Simulation summary

| crystal | symmetry | case | functional | remark | result |
|---|---|---|---|---|---|
| diamond(100)-2×1, clean, symmetric-dimer model | - | O atom (in C5H7O2; bonded to C, and to C of the surface) of reacted acetylacetone (enol) (split into C5H7O2 (on C) and H (on C)), coverage 0.99 per nm² | r²SCAN ΔSCF on r²SCAN+rVV10 geometries | other products may be lower | binding energy Eb of the oxygen 1s level with respect to the vacuum level of the surface without adsorbates (calibrated to one measured line) 537.93 eV |
| reaction IrCl(CO)3* → Ir(CO)3* + Cl* on Si-terminated IrSi(011) (axes b < a < c) precovered with 3.8 N(CH3)2 per nm² | - | 1.57 nm² cell | rev-vdW-DF2 | this method missed its lab check on clean surfaces' barriers; any barrier to entering the layer is left out | ETS relative to the gas-phase reactant -2.25 eV |
| Ru–ligand bond scission on Al/Ru-terminated RuAl(110) (Ru(cyclo[CH₂CHCHCHCHCH])* → Ru* + cyclo[CH₂CHCHCHCHCH]*) | - | - | RPBE//rev-vdW-DF2 | an adsorbate's ring lies on the surface, and has nearly left its metal; DFT didn't follow the whole path; further bonds break past the saddle | forward barrier Ea,fwd, referenced to the adsorbed reactant 1.34 eV |
| Ca-Ti co-doped wurtzite AlN with 16.7% Ca and 16.7% Ti on the cation sites | - | (0001) film at +3% biaxial strain, one quasi-random Al32Ca8Ti8N48 cell, uniform polarization reversal through the layered hexagonal structure | r²SCAN+rVV10 | - | V/N_cation at the transition state 21.42 Å³; axial ratio c/a at the transition state 1.319; calculated Eg (at the transition state) 0.69 eV |
| hydroxylated α-cristobalite SiO₂(101) (single silanols, 4.9 OH/nm²) | - | reaction O-BF2* + H2O → O-BF(OH)* + HF (co-reactant's ligand exchange; following O-H* + BF3 → O-BF2* + HF; the grafted B is bonded to one O of the surface), 1.63 nm² cell | rev-vdW-DF2//r²SCAN+rVV10 | not checked against measurements | E_ads before reaction (negative = bound) -0.85 eV; final-state energy with the by-product desorbed, referenced to the isolated reactants 0.06 eV; reaction energy ΔE at the best site sampled, with reactants and products at infinite separation -0.05 eV; reaction energy from isolated reactants to adsorbed products (before desorption) -0.42 eV; energy change on desorption of the product molecule (adsorbed → gas) 0.48 eV |
| Pr-doped antipolar orthorhombic Pbca Hf₀.₅Zr₀.₅O₂ with 6.25% Pr on the cation sites and 1.56% charge-compensating O vacancies on the O sites | - | stress-free, one quasi-random Hf15Zr15Pr2O63 cell | r²SCAN+rVV10 | not checked against measurements | energy difference from the polar Pca2_1 phase, E − E(Pca2_1) -10.6 meV per formula unit |
| monoclinic ZrO2 | P21/c | Y on Zr's site next to a vacancy of O, charge 0, spin 1/2, on the O site with 3 Zr at a mean 2.09 Å, about C1 symmetry, nucleus: O with 2 Zr at 2.03 to 2.07 Å and 1 Y at 2.24 Å, 3.67 Å from the atom with the most spin | HSE06 hybrid DFT | - | isotropic hyperfine interaction with the oxygen-17 nucleus -6.42 MHz; axial component of the ¹⁷O hyperfine tensor, (A∥ − A_iso)/2 -1.77 MHz; quadrupolar coupling constant χ of oxygen-17 1.29 MHz; η 0.26; spin density integrated over the atom's Voronoi cell 0.028 electrons; spin-up minus spin-down s occupation in the atom's PAW sphere 0.001 electrons |
| bare Mo(110) | - | band of the C-H stretch of CH2 bonded to three Mo (the higher in wavenumber of 2 such; one mode per cell) at the reacting site after the step Me* → CH2* + H* (earlier: Me is adsorbed alone), 1.1 nm² cell | r²SCAN+rVV10 | such values missed their lab check in r2SCAN+rVV10; the product may have lower forms | ω_harm 3035 cm⁻¹; fundamental frequency in the Morse oscillator model 2901 cm⁻¹; harmonic freq. (deuterated, H → D) 2228 cm⁻¹ |
| lanthanum-doped HfO₂ in the polar Pca2_1 phase, La on 6.25% of cation sites with compensating V_O on 1.56% of O sites | - | (111) film at -1% biaxial strain, one quasi-random Hf30La2O63 cell, lowest unconstrained path found for polarization reversal in 32 formula units | HSE06 on r²SCAN+rVV10 geometries | not checked against measurements | ferroelectric switching barrier 43.2 meV per formula unit |
| amorphous InGaZnO_x (In/Ga/Zn molar ratio 2/3/1) | - | O atom (bonded to 3 Ga and 1 Zn; to 2 Ga and 1 Zn without the defect; 3.70 Å from the defect) at an O vacancy (charge +2; the missing O was bonded to 2 In, 1 Ga and 1 Zn; nearest metals In at 2.0 Å, Zn at 2.0 Å, In at 2.4 Å, Ga at 2.6 Å and Ga at 3.6 Å) | LAK on r²SCAN geometries | such values missed their lab check; a learned potential made the glass | ¹⁷O quadrupole coupling constant (C_Q) -3.88 MHz |
| rutile (TiO₂) | - | Cr_{Ti} center, charge 0, spin 1, about C2 symmetry, nucleus: Ti with 6 O at 1.85 to 2.09 Å, 3.55 Å from the atom with the most spin, mean of 2 alike | HSE06 hybrid DFT | not checked against measurements | nuclear quadrupole coupling constant CQ of ⁴⁷Ti -22.7 MHz; η 0.21 |
| TaB2 | P6/mmm | Cl trapped at a vacancy of Ta, Cl next to 10 B and 2 Ta | r2SCAN meta-GGA | the real crystal is probably full of vacancies, unlike this ideal one | shortest Cl-B interatomic distance 2.22 angstrom; shortest Cl-Ta interatomic distance 2.47 angstrom; Cl–vacancy distance (vacancy on the nearest ideal Ta site) 0.69 angstrom |
| amorphous In-Zn oxide (In:Zn = 1:5) | - | Zn atom (with a share of the trapped electrons; neighbours O at 1.98, 2.05 and 2.12 Å; nearest metal Zn at 2.37 Å; 2.39 Å from the defect) at interstitial H (charge -1; as a hydroxyl; nearest metals Zn at 2.4 Å, Zn at 2.5 Å, Zn at 2.7 Å, Zn at 2.8 Å and Zn at 2.8 Å) | LAK ΔSCF on r²SCAN geometries | not checked against measurements; a learned potential made the glass; it may ionize in a larger cell; metals trap two of the electrons, and in HSE06 such forms are almost never as stable as charge +1; without the cell's charged background, about 0.2 eV higher per unit of positive charge | ΔEB(Zn 2p) with respect to the pristine-film Zn average -0.05 eV |
| the gas-phase dissociative ionization e⁻ + CoCp(C4H6) → CoCp + 1,3-C4H6⁺ + 2 e⁻ | - | ligand: butadiene | B2GP-PLYP-D3(BJ)//ωB97X-D3(BJ) | not checked against measurements | thermochemical reaction threshold ΔE(0 K) 12.15 eV |
| ceria (CeO₂) | - | Kᵢ center | r²SCAN with HSE06 band edges + a polaron self-interaction correction | a lower state may be missing | no-phonon line energy for hole trapping by the defect in charge state 0 3.20 eV; Franck–Condon relaxation energy on hole trapping by the 0 charge state 0.45 eV; avg. phonon energy (h⁺ capture at q = 0) 62 meV; lower limit of the Huang-Rhys parameter for hole capture at q = 0 7.2; classical hole capture barrier (q = 0) 4.24 eV; photoluminescence linewidth at 300 K for recombination of a valence-band hole with the defect in charge state 0 0.43 eV |
| the gas-phase ligand exchange TiHBr3 + SiH4 → TiH2Br2 + SiH3Br | - | - | r²SCAN-D4//ωB97X-D3(BJ) | not checked against measurements | enthalpy of reaction at 298 K 125.9 kJ/mol |
| CoSi₂ | Fm3̄m | (111) cleavage through a layer of substitutional Mo on Co sites, fluorite-type structure, 2.05 Mo per nm² or 1 per 4 primitive cells of the plane, neutral cell, cut between atomic planes 1.53 Å apart, with Si outermost on both sides | RPBE on rescaled r²SCAN geometries | not checked against measurements | change in the work of rigid separation from the pure host value, per molybdenum atom -0.25 eV; peak cohesive stress in unrelaxed cleavage, approximated by the stress at r2SCAN's peak-stress opening 24.3 GPa; relative shift of the maximum traction from the pure-crystal value, estimated at the opening of maximum traction in r2SCAN -3.4 % |
| splitting of adsorbed SiHI into adsorbed SiI and one hydrogen adatom on the silicon-terminated (210) face of HfSi (axis lengths b < c < a) | - | - | rev-vdW-DF2 | - | TS Si···H distance (bond cleavage) 2.12 angstrom; TS imaginary mode frequency with a frozen slab (absolute value) 774 cm⁻¹; net charge on the adsorbate at the saddle point (Bader partitioning) -0.73 e; ΔZPE‡ (forward) -0.09 eV |
| Mo₃Al | Pm3̄n | Ca diffusing by the vacancy mechanism, on Mo's site, paired with a vacancy of Mo | RPBE on r²SCAN geometries | not checked against measurements; an upper bound; activation energies built on it missed their lab check | activation energy for migration in the [010] direction 4.28 eV; upper bound on the migration barrier for three-dimensional diffusion 4.58 eV; energy of the highest solute–vacancy exchange transition state above the lowest-energy solute–vacancy pair 2.50 eV |
| wurtzite GaN | - | Sc_{Ga}–Nᵢ center, net spin 1 μB at charge +2 and 2 μB at charge +1 | r2SCAN meta-GGA | one charge would lose its carrier to a band | offset ΔQ of the potential energy curve minima for charge states +2 and +1 3.32 amu^½ Å; maximum atomic displacement between charge states +2 and +1 0.49 angstrom |
| clean Ir(111) surface | - | Si atom (in a molecule with no bond to the surface; bonded to 3 H and N) of intact adsorbed SiH3(NiPr2), coverage 0.98 per nm² | RPBE ΔSCF on r²SCAN+rVV10 geometries | its lab check passed, but had no case like this; at best metastable, as a reacted form is lower; the hole is probably overscreened in this small cell | Si 2p3/2 core-level binding energy (CLBE, Fermi-level reference, aligned to one measured peak) 100.63 eV |
| Ge–Ge bond rupture on H₂O attack in aqueous medium (germanium represented by the cluster Ge(GeH₃)(OH)₂–GeH₃) | - | 2 further explicit waters, in pure water, direct path with no adduct | r²SCAN-D4/SMD//B3LYP-D4 | this method missed its lab check; the change with temperature is unreliable; ωB97M-V's barriers for Ge and SiGe are far above those from measured etch rates | log10 of the Eyring rate constant per bond (s⁻¹) in pure water at 80 °C -8.2; log10 of the Eyring rate constant per bond (s⁻¹) in pure water at 160 °C -6.0 |
| bare Ru(0001) | - | band of the antisymmetric N-C stretch of CH3 bonded to N (mixed with the rock of CH3 bonded to N; the 2nd highest in wavenumber of 3 such; one mode per cell) at the reacting site after the step Ti(NMe2)4 → Ti(NMe2)3* + NMe2*, 1.0 nm² cell | rev-vdW-DF2 | the product may have lower forms | average length of the bonds undergoing the stretching vibration 1.469 angstrom |
| a-Ru₅₄Al₃₆N₁₀ | - | melt-quenched, atoms at rest | r²SCAN + Kubo-Greenwood on PBEsol geometries | this method missed its lab check on glasses; a learned potential made the glass | resistivity at 0 K 206 μΩ cm |
| baddeleyite-type HfO₂ | - | S_{O}–Y_{Hf} center, charge 0, spin 1/2, on the O site with 3 Hf at a mean 2.08 Å, about C1 symmetry, nucleus: O with 3 Hf at 2.06 to 2.24 Å and 1 S at 2.35 Å, 2.35 Å from the atom with the most spin | HSE06 hybrid DFT | this charge is never the stable one | smallest-magnitude principal value of the ¹⁷O hyperfine tensor -7.32 MHz; ¹⁷O principal hyperfine coupling constant (middle by magnitude) -8.14 MHz; largest-magnitude principal value of the ¹⁷O hyperfine tensor -149 MHz; A_iso^core(¹⁷O) 40.4 MHz |
| Ru_4 supported on β-Si₃N₄ (101̄0) with 4.5 NH₂ per nm² and 4.5 NH per nm² | - | unreacted with the surface | HSE06+D3(BJ)//r²SCAN+rVV10 | the same calculation in r2SCAN+rVV10 missed its lab check; may include a change of the surface itself; an atom lies within the surface; a lower flat form between the capping groups may have been missed; rests on an intact structure that is metastable against reacting with the surface | energy change on going from the flat-lying to the heaped or upright form -0.51 eV |
| HfF₄ surface with (1̄11) orientation | - | reaction Hf* + 4 F* + 2 Hhfac(g) → Hf vacancy + HfF2(hfac)2(g) + 2 HF(g) at a top Hf atom (originally bonded to 6 F), 1.78 nm² cell | ωB97M-V//r²SCAN+rVV10 | r2SCAN+rVV10 missed its lab check on which materials etch | overall reaction energy per atom removed 2.32 eV |
| the reaction Ta(NH2)Cp2* → TaCp2* + NH2* on N-terminated ε-TaN(10-11) | - | - | optB88-vdW//rev-vdW-DF2 | this method puts whole depositions too far uphill | ΔE of reaction with adsorbates at infinite separation -1.11 eV |
| interstitial H near the interface of amorphous Al2O3 on ZnO(11-20) | - | 2.3 Å into the ZnO from interface 1, bonded to 1 O at charge +1, bonded to 2 Zn at charge -1 | HSE06 hybrid DFT | one site in one model; this method missed its lab check | effective U for charge state 0 -3.73 eV |
| MoN | Pnma | Os migration by the vacancy mechanism, on Mo's site, paired with a vacancy of Mo, axes b < c < a | r2SCAN meta-GGA | - | net atomic charge of Os from Bader analysis, lowest-energy state 1.13 e; m_Os, lowest-energy state 0 μ_B; ΔV_rel (ground state) -6.0 Å³; shortest Os–N interatomic distance in the most stable configuration 2.08 angstrom; shortest Os–Mo interatomic distance in the most stable configuration 2.68 angstrom |
| the aqueous cleavage of the Si-Si bond of Si(OH)3-Si(OH)3 (a cluster model of silicon) by HF2⁻ | - | 3 further explicit waters, etchant at 1 mol/L, associative path | r²SCAN-D4/SMD//B3LYP-D4 | this method missed its lab check | ΔG(separated reactants → product complex) at 25 °C -151.2 kJ/mol |
| •N≡Si2Ga dangling bond with an added F, near the interface of Si₃N₄ on polar-face GaN | - | 1.3 Å into the amorphous Si3N4 from interface 1, the Ga face, (0001), of GaN against Si3N4 | HSE06 hybrid DFT | one site in one model; the carrier is trapped on other atoms nearby; the site was built around H, so may be tight; a lower structure may be missing; the passivant also bonds to other atoms; not checked against measurements | binding energy Eb referenced to an isolated F atom, positive for a bound state, with the defect charge unchanged at 0 1.71 eV |